DFT results

Within hybrid DFT (HSE06), CaLaTeSe (P4/mmm) (1 + 1 superlattice) is found to have a ΔH_f of -1.92 eV atom⁻¹.
monoclinic ordered TiTa0.5Nb0.5 (P21/m, no. 11) (2/2 SL) was studied in DFT (r2SCAN), where its ΔH_f equals 0.06 eV atom⁻¹.
Within DFT (r2SCAN), tetragonal RuCoCaSiGe (P4mm, no. 99) (2/2 SL) is found to have a ΔH_f of -0.55 eV atom⁻¹.
tetragonal ScLuSe4 (P4/nmm, no. 129) (2/2 SL) was studied in DFT (r2SCAN), where its DOS within ~0.4 eV of E_F equals 0.150 states/eV per atom.
monoclinic BiCs2SbTe4 (Pm, no. 6) (2/2 SL) was studied in DFT-PBEsol, where its volume per atom equals 39.0 Å3/atom.
Within DFT (r2SCAN), hexagonal CuPtBa2Sb2 (P-6m2, no. 187) is found to have a volume per atom of 29.6 Å3/atom.
Within DFT (r2SCAN), tetragonal In4Sr3BaAs2P2 (I4mm, no. 107) (1/1 SL) is found to have a volume per atom of 31.0 Å3/atom.
Within hybrid DFT (HSE06), tetragonal AlMo2Nb (P4/mmm, no. 123) is found to have a calculated VBM–CBM gap of 0.00 eV.